Simulation summary

When AlP (F-43m) is measured, the zone-centre TO phonon is 54.6 meV (300 K). PBEsol predicts that zinc-blende AlP [F-43m, no. 216] (remark: without LO-TO splitting) has a highest optical phonon frequency at Γ of 434 cm⁻¹.